First-principles data

Compound & Space group & Theory & Remark & Formation energy from the elements [eV atom⁻¹] \\
\hline
CdCu$_{2}$GeTe$_{4}$ & I-4, No. 82 & RPBE & doubtful: it includes the strain energy of another functional's geometry & -0.19 \\